Simulation summary

Calculations on Co at the Σ27 (115)[1-10] symmetric tilt grain boundary in fcc Cu (1.0 solute atoms/nm²) with DFT-r2SCAN (remark: this method missed its lab check; may depend on the cell's size; the solute's site lies off the boundary plane) yield a ΔE_seg of the lowest-energy segregation site vs. the most stable bulk Cu site (negative = favourable) of -0.02 eV.